amorphous Ga2O3, Ga atom (neighbours O at 1.89, 1.90, 1.94, 1.95 and 1.95 Å; nearest metal Ga at 2.89 Å; 4.93 Å from the defect) at an O vacancy (charge +1; the missing O was bonded to 3 Ga; nearest metals Ga at 1.8 Å, Ga at 1.9 Å, Ga at 2.2 Å, Ga at 3.4 Å and Ga at 3.5 Å)
functional: HSE06 on r2SCAN geometries
remark: not checked against measurements; a learned potential made the glass; this method's Ga and In couplings were 30 to 70% too small in two measured radicals; the isotropic part lacks core polarization; this form is never the stable one in HSE06
isotropic hyperfine coupling a_iso of gallium-69: 43.2 MHz
⁶⁹Ga principal HFCC (smallest in magnitude): 41.0 MHz
intermediate-magnitude ⁶⁹Ga A-tensor principal component: 41.2 MHz
largest-magnitude principal value of the ⁶⁹Ga hyperfine tensor: 47.4 MHz

amorphous In-Ga-Zn oxide (In:Ga:Zn = 2:3:1), Ga atom (neighbours O at 1.82, 1.83, 1.88 and 1.91 Å; H at 2.19 Å; nearest metal Ga at 3.06 Å; 2.19 Å from the defect) at interstitial H (charge 0; as H on metal; nearest metals Zn at 1.8 Å, Ga at 2.2 Å, In at 2.5 Å, Ga at 3.2 Å and Ga at 3.4 Å)
functional: DFT (r2SCAN)
remark: a learned potential made the glass; the structure isn't a minimum in HSE06; this method's Ga and In couplings were 30 to 70% too small in two measured radicals; the isotropic part lacks core polarization; this form is never the stable one in HSE06
isotropic hyperfine coupling a_iso of gallium-69: -71.5 MHz
⁶⁹Ga principal HFCC (smallest in magnitude): -63.1 MHz
intermediate-magnitude ⁶⁹Ga A-tensor principal component: -74.7 MHz
largest-magnitude principal value of the ⁶⁹Ga hyperfine tensor: -76.7 MHz

non-crystalline In–Ga–Zn oxide with [In]:[Ga]:[Zn] = 1:3:6, metal with the most spin at an O vacancy (charge +1)
functional: LAK on r2SCAN geometries
remark: not checked against measurements; a learned potential made the glass; the isotropic part lacks core polarization; such forms are almost never the stable ones; some sites may ionize in a larger cell
isotropic ⁶⁹Ga hyperfine coupling (highest of 24 sites where that is Ga): 3420 MHz
scatter (1σ) of the isotropic ⁶⁹Ga hyperfine coupling (over 24 sites where that is Ga): 846 MHz

amorphous In-Ga-Zn oxide (In:Ga:Zn = 1:3:2), Ga atom (neighbours O at 1.84, 1.90, 1.99, 2.05 and 2.32 Å; H at 1.95 Å; nearest metal Zn at 2.74 Å; 1.95 Å from the defect) at interstitial H (charge 0; as H on metal; nearest metals Zn at 1.8 Å, Ga at 1.9 Å, Ga at 2.8 Å, Ga at 2.8 Å and Zn at 3.1 Å)
functional: DFT (r2SCAN)
remark: a learned potential made the glass; this method's Ga and In couplings were 30 to 70% too small in two measured radicals; the isotropic part lacks core polarization; this form is never the stable one in HSE06
isotropic hyperfine coupling a_iso of gallium-69: -210 MHz
⁶⁹Ga principal HFCC (smallest in magnitude): -190 MHz
intermediate-magnitude ⁶⁹Ga A-tensor principal component: -216 MHz
largest-magnitude principal value of the ⁶⁹Ga hyperfine tensor: -223 MHz

amorphous InGaZnO4, Ga atom (neighbours O at 1.84, 1.84 and 1.85 Å; nearest metal Ga at 2.98 Å; 1.76 Å from the defect) with the most spin in its sphere at an O vacancy (charge +1; the missing O was bonded to 2 Ga and 1 Zn; nearest metals Ga at 1.8 Å, Ga at 1.8 Å, Zn at 2.4 Å, Ga at 3.9 Å and In at 3.9 Å)
functional: DFT (r2SCAN)
remark: not checked against measurements; a learned potential made the glass; this method's Ga and In couplings were 30 to 70% too small in two measured radicals; the isotropic part lacks core polarization; this form is never the stable one in HSE06
isotropic hyperfine coupling a_iso of gallium-69: 836 MHz
⁶⁹Ga principal HFCC (smallest in magnitude): 781 MHz
intermediate-magnitude ⁶⁹Ga A-tensor principal component: 786 MHz
largest-magnitude principal value of the ⁶⁹Ga hyperfine tensor: 942 MHz

amorphous In-Ga oxide (In:Ga = 1:5), Ga atom (neighbours O at 1.83, 1.85, 1.88 and 1.90 Å; nearest metal Ga at 3.05 Å; 4.72 Å from the defect) at an O vacancy (charge +1; the missing O was bonded to 3 Ga; nearest metals Ga at 1.7 Å, Ga at 1.9 Å, Ga at 2.3 Å, In at 3.5 Å and Ga at 3.7 Å)
functional: HSE06 on r2SCAN geometries
remark: not checked against measurements; a learned potential made the glass; this method's Ga and In couplings were 30 to 70% too small in two measured radicals; the isotropic part lacks core polarization; this form is never the stable one in HSE06
isotropic hyperfine coupling a_iso of gallium-69: 38.3 MHz
⁶⁹Ga principal HFCC (smallest in magnitude): 35.8 MHz
intermediate-magnitude ⁶⁹Ga A-tensor principal component: 36.0 MHz
largest-magnitude principal value of the ⁶⁹Ga hyperfine tensor: 42.9 MHz

amorphous gallium-zinc oxide (1:1 Ga:Zn), Ga atom (neighbours O at 1.84, 1.84, 1.85 and 1.95 Å; H at 1.96 Å; nearest metal Zn at 2.84 Å; 1.96 Å from the defect) at an O vacancy holding one H (charge 0; as H on metal; the missing O was bonded to 1 Ga and 2 Zn; nearest metals Ga at 1.6 Å, Zn at 1.7 Å, Zn at 2.3 Å, Ga at 3.2 Å and Ga at 3.4 Å)
functional: DFT (r2SCAN)
remark: not checked against measurements; a learned potential made the glass; this method's Ga and In couplings were 30 to 70% too small in two measured radicals; the isotropic part lacks core polarization; this form is never the stable one in HSE06
isotropic hyperfine coupling a_iso of gallium-69: -20.8 MHz
⁶⁹Ga principal HFCC (smallest in magnitude): -16.4 MHz
intermediate-magnitude ⁶⁹Ga A-tensor principal component: -22.6 MHz
largest-magnitude principal value of the ⁶⁹Ga hyperfine tensor: -23.5 MHz

amorphous gallium-zinc oxide (1:2 Ga:Zn), Ga atom (neighbours O at 1.82, 1.83 and 1.87 Å; nearest metal Zn at 2.84 Å; 1.81 Å from the defect) with the most spin in its sphere at an O vacancy (charge +1; the missing O was bonded to 2 Ga and 2 Zn; nearest metals Zn at 1.7 Å, Ga at 1.8 Å, Ga at 2.2 Å, Zn at 2.9 Å and Ga at 3.6 Å)
functional: LAK on r2SCAN geometries
remark: not checked against measurements; a learned potential made the glass; the isotropic part lacks core polarization; this form is never the stable one in HSE06
isotropic hyperfine coupling a_iso of gallium-69: 1104 MHz
⁶⁹Ga principal HFCC (smallest in magnitude): 1038 MHz
intermediate-magnitude ⁶⁹Ga A-tensor principal component: 1047 MHz
largest-magnitude principal value of the ⁶⁹Ga hyperfine tensor: 1228 MHz